Computed values

When In5LuRh in #123 is calculated with DFT (r2SCAN), the average QTAIM charge of Lu is 1.44 e, the average QTAIM charge of Rh is -0.98 e and the average QTAIM charge of In is -0.09 e.
When BrClSr in #11 is calculated with hybrid DFT (HSE06), the computed Eg is 6.3 eV.
We ran DFT (r2SCAN) on C2GaV4Zn in #187 and found that its ħω_p is 2.81 eV, its Fermi velocity vF (rms) is 2.65 ×10⁵ m/s, its product of electrical resistivity ρ and carrier mean free path λ is 18.4 ×10⁻¹⁶ Ω m², its smallest intraband plasma frequency is 1.67 eV, its maximum plasma energy ħω_p is 3.23 eV and its ρλ product along the best axis is 14.1 ×10⁻¹⁶ Ω m².
We ran hybrid DFT (HSE06) on Cs2RbMnCl6 in I4/mmm and found that its computed minimum direct energy gap is 1.70 eV.
When Ba2GeS2Se2 in #11 is calculated with r2SCAN+rVV10, the single-crystal elastic constant C44 is 20.4 GPa, the single-crystal elastic constant C55 is 23.6 GPa, the single-crystal elastic constant C66 is 14.2 GPa, the single-crystal elastic constant C15 is -15.3 GPa, the single-crystal elastic constant C25 is 0.4 GPa and the single-crystal elastic constant C35 is 4.3 GPa.
When Ba3Ga2Ge4In2 in #164 is calculated with DFT (r2SCAN), the mean imaginary part of the interband dielectric function from 800 to 2500 nm is 12.
When C4H4N8 in #14 is calculated with r2SCAN+rVV10, the hole effective mass mh* at 8° from the (100) normal is 2.2 m_0, the hole effective mass along b is 5.9 m_0 and the hole effective mass mh* at 8° from [001] is 6.5 m_0.
When Np2O5Se2Zr2 in #139 is calculated with hybrid DFT (HSE06), the computed Eg is 1.6 eV.
When Mn2Pd3Pt3 in Pmmm is calculated with DFT (r2SCAN), the ħω_p is 3.75 eV, the Fermi velocity vF (rms) is 3.03 ×10⁵ m/s, the product of electrical resistivity ρ and carrier mean free path λ is 12.7 ×10⁻¹⁶ Ω m², the smallest intraband plasma frequency is 3.39 eV, the maximum plasma energy ħω_p is 3.93 eV and the ρλ product along the best axis is 11.4 ×10⁻¹⁶ Ω m².
We ran DFT (r2SCAN) on KO5PuV in #15 and found that its magnetic moment per atom is 0.5 Bohr magnetons per atom.
When ScTiNb in P4/nmm is calculated with DFT (r2SCAN), the average QTAIM charge of Sc is 0.92 e, the average QTAIM charge of Ti is -0.36 e and the average QTAIM charge of Nb is -0.56 e.
We ran r2SCAN+rVV10 on the 119Sn Mössbauer spectrum of SnS in Cmcm and found that its Sn isomer shift relative to CaSnO3 or SnO2 is 3.22 mm/s, its tin quadrupole splitting Δ is 1.69 mm/s, its main component Vzz of the EFG tensor at Sn is -18.6 ×10²¹ V/m² and its asymmetry parameter η of the Sn EFG tensor is 0.77.
We ran r2SCAN+U+rVV10 on Ag3Br8Fe2 in #12 and found that its shortest Fe–Br distance is 2.41 Å and its shortest Ag–Br distance is 2.70 Å.
When CsTlNiBr6 in P312 is calculated with r2SCAN+U+rVV10, the average volume per atom is 37 Å³/atom.
When AuNiZn4 in #12 is calculated with DFT (r2SCAN), the interband ε2 at 3 eV is 14 and the interband ε2 at 5 eV is 5.7.
When Ga2ScZr in #38 is calculated with DFT (r2SCAN), the magnitude of the Zr quadrupole coupling constant is 7.04 MHz and the highest pure quadrupole resonance frequency of zirconium is 2.08 MHz.
We ran DFT (r2SCAN) on S6Sc2Tl3V in #12 and found that its shortest V–S distance is 2.47 Å, its shortest Sc–S distance is 2.59 Å and its shortest Tl–S distance is 3.15 Å.
We ran r2SCAN+U on Sr3NiTa2O9 in P-3m1 and found that its average volume per atom is 13 Å³/atom.
When BaCu3Ga2 in Cmcm is calculated with DFT (r2SCAN), the bare conduction-electron plasma energy Ep is 3.35 eV, the smallest principal value of unscreened ħω_p is 2.81 eV, the lowest plasmon energy is 11.54 eV, the quasi-static Q_LSPR (−ε1/ε2) at 633 nm is 0.25, the solar absorptivity of the opaque material is 41 % and the T_lum (film thickness 10 nm) is 29 %.
When ordered Ba0.5Ca0.5Bi2O4 in #160 is calculated with r2SCAN + spin-orbit coupling, the valence-band spin splitting Δv is 3 meV, the spin splitting of the conduction band is 66 meV and the CB spin-splitting coefficient α is 0.67 eV Å.
We ran r2SCAN+rVV10 on C6H6FN in Pca21 and found that its electron effective mass m* is 1.50 m_0.
When AgO8RhS2 in #12 is calculated with DFT (r2SCAN), the dE_g/dP is 7.3 meV/GPa, the computed volumetric deformation potential of the energy gap is -0.34 eV, the computed hydrostatic deformation potential of the lowest direct gap (dE/d ln V) is -0.27 eV and the B is 45.7 GPa.
When CoMn2Ni9 in #123 is calculated with DFT (r2SCAN), the Mn magnetic moment is 3.57 Bohr magnetons and the Co magnetic moment is 2.17 Bohr magnetons.
We ran DFT (r2SCAN) on Ca2ThH8 in Immm and found that its average volume per atom is 11 Å³/atom.